Calculated properties

Q: What does B2GP-PLYP-D3(BJ)//ωB97X-D3(BJ) give for the gas-phase dissociative ionization e⁻ + LaCl2(NEt2) → LaCl2⁺ + NEt2 + 2 e⁻ (remark: not checked against measurements)?
A: The thermochemical threshold Eth(0 K) is 9.73 eV.

Task: estimate the harmonic transition-state theory on optB88-vdW//rev-vdW-DF2 result for CH3CH2I* dissociating into C2H5* and I* on Mo (110) precovered with 1.1 methylbenzene per square nanometre (1.75 nm² cell) (remark: the same calculation in rev-vdW-DF2 missed its lab check on clean surfaces' barriers; further bonds break past the saddle).
Answer: log10(kf/s⁻¹) at 200 °C 12.4, log10(kf/s⁻¹) at 300 °C 12.4, log10(kf/s⁻¹) at 400 °C 12.5 and log10 of the site-normalized backward rate constant in s⁻¹ at unit coverages, 300 °C -4.5